Calculations on a substitutional Te impurity in diamond-cubic Ge (space group Fd3̄m) (1E20 defects/cc, defect charge +2, free-carrier scattering off) with PBEsol (partly with r2SCAN force constants) + T-matrix and Boltzmann transport (remark: the same calculation in r2SCAN missed its lab check on dopants that give free carriers; from a small supercell, whose images affect the defect strongly; the host's gap nearly or wholly closes in this functional) yield a lattice thermal conductivity at 300 K (free paths limited by boundaries to 20 nm) of 6.17 W/(m K), a lattice thermal conductivity at 300 K (free paths limited by boundaries to 100 nm) of 11.9 W/(m K) and a lattice thermal conductivity at 300 K (free paths limited by boundaries to 1000 nm) of 20.8 W/(m K).
With r²SCAN, we obtain for an O atom (bonded to 2 In and 1 Ga; 3.59 Å from the defect) at interstitial H (charge -1; as H on metal; nearest metals Ga at 1.8 Å, In at 1.9 Å, Ga at 2.7 Å, Zn at 3.0 Å and In at 3.1 Å) in glassy InGaZnO₄ (remark: not checked against measurements; a learned potential made the glass; usually not the lowest form at this charge; without the cell's charged background, about 0.2 eV higher per unit of positive charge; with the core hole its sign may differ) an initial-state O 1s binding-energy shift (relative to its element's mean in the defect-free film) of 0.10 eV and an initial-state O 1s binding-energy shift (relative to the same atom without the defect) of -0.16 eV.
With r2SCAN+rVV10 on rescaled r2SCAN geometries, we obtain for chlorine trapped by the iridium vacancy in IrAl (space group Pm3̄m) (Cl coordinated by 8 Al and 1 Ir) (remark: not checked against measurements; the real crystal is probably full of vacancies, unlike this ideal one; the small cell strains the interstitial, raising its energy) a binding energy of interstitial Cl to the vacancy (positive if they attract, without zero-point energy) of 4.75 eV and a binding energy of interstitial Cl to the vacancy (positive if they attract, with zero-point energy from r2SCAN) of 4.79 eV.
With rev-vdW-DF2//r2SCAN+rVV10, we obtain for the reaction SiH2Cl* → SiHCl* + H* (decomposition of an adsorbed fragment; the group's H moves to a surface Si atom that is two bonds from its site, and its Si atom bonds to a surface Ge atom that is two bonds from its site) at the two atoms of one dimer (Si-SiH2Cl and Si-Cl) on otherwise clean Si0.5Ge0.5(001)-2×1, strained to the lattice of Si (−2.0%) (2.36 nm² cell) (remark: r2SCAN+rVV10 missed its lab check on barriers; a state with two lone dangling bonds may have a lower, spin-polarized form; one random arrangement of the alloy; the saddle may be that of another motion) an activation barrier of 0.62 eV and a reverse barrier of 0.59 eV.
Calculations on an In atom (bonded to 6 O; 2.15 Å from the defect) at an O vacancy (charge +2; the missing O was bonded to 2 In, 1 Ga and 1 Zn; nearest metals In at 2.2 Å, Ga at 2.3 Å, In at 2.3 Å, Zn at 2.9 Å and Zn at 3.4 Å) in amorphous In-Ga-Zn-O (In:Ga:Zn = 2:1:3) with HSE06 on r2SCAN geometries (remark: such values missed their lab check, which had only other elements; a learned potential made the glass; includes a lasting rearrangement of the glass) yield a quadrupole coupling C_Q of ¹¹⁵In of 340 MHz.
With HSE, we obtain for substitutional F on the O site in amorphous In-Ga-O (In:Ga = 3:1) (O site with d(O–Ga) = 1.97 Å and d(O–In) = 2.12, 2.19, 2.32 Å in the defect-free cell, εF at CBM, μ = ½E(F₂) and ½E(O₂)) (remark: a learned potential made the glass; not checked against measurements; one site in one model) a formation energy (charge +1) of -1.60 eV and a formation energy (charge -1) of 0.82 eV.
With r2SCAN+rVV10, we obtain for the etch step (*O)3Si(OH) + HF(g) + H2O(g) → (*O)3SiF + H2O(g) + H2O(g) (HF replacing OH, with H2O as the proton's relay) on amorphous SiO₂ surface with an OH density of 4.1 nm⁻² (starting geometry around one Si atom: Si-O bonds of 1.60, 1.63, 1.64 and 1.64 Å, in a cell of 1.45 nm²) (remark: this method missed its lab check on barriers; one patch of a glass that a learned potential made; one site of one small amorphous model; the surface is metastable, as it has a lower form) an activation barrier (from the adsorbed state) of 0.78 eV, a transition-state energy (relative to the separated reactants) of -0.67 eV, a reverse barrier (from the adsorbed products) of 0.65 eV and an overall barrier (largest rise from any state to a later one, desorption included) of 1.11 eV.
With HSE06-D3(BJ)//r2SCAN+rVV10, we obtain for the reaction GeCl2(g) → GeCl2* (addition to dangling bonds; the Ge atom bridges the two sites) at the two atoms of one dimer (bare Si and bare Si) on clean Si(001)-2x1 (surface supercell of 2.36 nm²) (remark: not checked against measurements; other bonds change too) a reaction energy (from the separated reactants to the product) of -2.33 eV.